First-principles data

Bi3 Ca3 Dy1 in Cc was studied in r2SCAN+rVV10 (remark: 4f levels left out), where its energy above hull equals 0.0 meV/atom, its density equals 7.00 g/cm³ and its formation energy with spin-orbit coupling equals -1.073 eV/atom.

Within r²SCAN, Ag2 La4 Ru1 in C2/m is found to have a width of hyperbolic range of 0.00 eV and a mean interband ε2 from 800 to 2500 nm of 36.

F11 Y1 Zr2 in Ibam was studied in r²SCAN, where its mean Bader charge (Y) equals 2.47 e, its mean Bader charge (Zr) equals 2.93 e and its mean Bader charge (F) equals -0.76 e.

MgVAs2O7 in P21/c was studied in HSE, where its sizes of the largest moments within atomic spheres (V) equals 0.71 μB.

Cs1 K1 O3 Pb1 in Cmcm was studied in r²SCAN, where its quadrupole coupling size (K) equals 2.50 MHz, its highest NQR line (K) equals 1.32 MHz, its field gradient Vzz (Pb) equals -14.5 ×10²¹ V/m² and its field gradient's asymmetry (Pb) equals 0.99.

MgZn2-type KNa2 was studied in r²SCAN, where its elastic constant (C11) equals 8.8 GPa, its elastic constant (C12) equals 4.3 GPa, its elastic constant (C13) equals 3.9 GPa, its elastic constant (C33) equals 9.3 GPa and its elastic constant (C44) equals 1.9 GPa.

Within r2SCAN+U, BaMn4O8 in I4/m is found to have a shear modulus of 59.2 GPa, a Young's modulus of 159 GPa, a Poisson ratio of 0.34, a density of 5.60 g/cm³, a hydrostatic bulk modulus of 166 GPa and a universal anisotropy index of 2.1. When BaMn4O8 (hollandite) is measured, the density is 4.9 g/cm³.

Within r2SCAN with spin–orbit coupling, AcAgMo2O8 in P-3m1 is found to have a valence spin splitting of 0.00 meV, a valence spin splitting coefficient α of 0.00 eV Å, a conduction spin splitting of 0.00 meV and a conduction spin splitting coefficient α of 0.00 eV Å.

Within r2SCAN+rVV10, NaCmPo2 in R-3m is found to have a mean Bader charge (Na) of 0.85 e, a mean Bader charge (Cm) of 1.58 e and a mean Bader charge (Po) of -1.21 e.

Sr4InGa3 in Pmm2 was studied in r²SCAN, where its volume equals 32.6 Å³/atom.

Within HSE, Co(VO)2(PO4)2·4H2O in P-1 is found to have a calculated band gap of 4.09 eV.

Within r²SCAN, Ca2 O6 Sc1 Zr1 in P21/c is found to have a field gradient Vzz (Ca) of 2.35 ×10²¹ V/m², a field gradient's asymmetry (Ca) of 0.90, a quadrupole coupling size (Ca) of 2.32 MHz, a highest NQR line (Ca) of 0.453 MHz, a field gradient Vzz (Sc) of -1.03 ×10²¹ V/m² and a field gradient's asymmetry (Sc) of 0.93.